Q: What does HSE give for Ca2Mg(PO4)2·2H2O [No. 2]?
A: The magnetic moment is 0.00 Bohr magnetons per atom.

Task: estimate the r²SCAN result for EuAcO3 [No. 62].
Answer: density ρ 8.48 g cm⁻³, signed distance to the hull of all other phases (positive above) 21 meV per atom and cohesive energy 6.19 eV/atom